[RPBE at r²SCAN's lattice] HfO2 (space group Pca21), C on O's site next to N on O's site, charge -1, at a 4-fold site of O, C1 symmetry: bond length r(C–N) in the defect centre = 1.608 Å